Computed values

NaLi2Ba3H9 in P-3m1, trigonal by r²SCAN -> formation energy -0.57 eV/atom
YbAu3 in Pmmn, orthorhombic by r²SCAN -> formation energy -0.68 eV/atom
Sr2MgIrO6 in Fm-3m by r²SCAN -> formation energy -2.32 eV/atom
Gd4CoCd in F-43m, cubic by r²SCAN -> formation energy -0.17 eV/atom